Simulation summary

## am-SiO₂ with a surface OH concentration of 4.1 per nm², Si atom (in C2H6NSi; bonded to H, N and C, and to O of the surface) of the adsorbed product of the step O-SiH(NMe2)2* → O-SiH(NMeCH2)* + HNMe2 (earlier: SiH(NMe2)3 binds at O-H and loses NMe2 as HNMe2), coverage 0.69 per nm²
PBEsol ΔSCF on r²SCAN+rVV10 geometries results
remark: its lab check passed, but had no case like this; one small patch, and a learned potential made the glass; the surface is metastable, as it has a lower form; the product may have lower forms
core-level Si 2p3/2 binding energy (from the vacuum level of the adsorbate-free surface, calibrated to one measured line): 107.60 eV
core-level Si 2p3/2 binding-energy shift (relative to the substrate's own line): -0.99 eV

## adsorbate-free Si(100) with buckled Si-Si dimers in a p(2×2) arrangement, surface Si atom (bonded to 3 Si, and to N of the adsorbate; 0.5 Å below the adsorbate-free surface's top heavy atom) beside intact adsorbed N2H4, coverage 0.85 per nm²
HSE06 ΔSCF on r²SCAN+rVV10 geometries results
remark: at best metastable, as a reacted form is lower
core-level Si 2p3/2 binding energy (from the vacuum level of the adsorbate-free surface, calibrated to one measured line): 105.02 eV
core-level Si 2p3/2 binding-energy shift (relative to the substrate's own line): 0.73 eV

## dimerized (100) surface of Si₀.₅Ge₀.₅ with (2×1) periodicity and one hydrogen atom adsorbed on each dimer atom, surface Si atom (bonded to Si and 2 Ge, and to O of the adsorbate; level with the adsorbate-free surface's top heavy atom) beside reacted acetylacetone (enol) (turned into C5H9O2 (with H from the slab, on Si)), coverage 0.82 per nm²
HSE06 ΔSCF on r²SCAN+rVV10 geometries results
remark: one random arrangement of the alloy; other products may be lower
core-level Si 2p3/2 binding energy (from the vacuum level of the adsorbate-free surface, calibrated to one measured line): 104.85 eV
core-level Si 2p3/2 binding-energy shift (relative to the substrate's own line): 0.85 eV

## bare, distorted (100) surface of cubic TaN, Si atom (in C3H9Si; bonded to 3 C, and to N of the surface) of reacted SiMe3(NMe2) (split into C3H9Si (on N) and C2H6N (on Ta)), coverage 0.65 per nm²
RPBE ΔSCF on r²SCAN+rVV10 geometries results
remark: its lab check passed, but had no case like this; the thin slab distorts; the surface is metastable, as it has a lower form; the slab is probably too thin, so it may be 0.4 eV off; other products may be lower
core-level Si 2p3/2 binding energy (from the Fermi level, calibrated to one measured line): 101.37 eV